Calculations on Al₃PAs₂ in No. 186 with HSEsol yield a calculated smallest direct gap of 2.562 eV. With DFT-HSE06, we obtain for HgCd₄S₄Se in No. 44 a calculated smallest direct gap of 1.389 eV.